{"formula": "Sc₃Ir₄Zn", "sg": "P4/mmm", "xc": "DFT (r2SCAN)", "imaginary dielectric function ε_2 (interband only) at 0.5 eV": 39, "imaginary dielectric function ε_2 (interband only) at 0.75 eV": 36, "imaginary dielectric function ε_2 (interband only) at 1 eV": 40, "imaginary dielectric function ε_2 (interband only) at 1.25 eV": 33, "imaginary dielectric function ε_2 (interband only) at 1.5 eV": 26, "imaginary dielectric function ε_2 (interband only) at 2 eV": 14}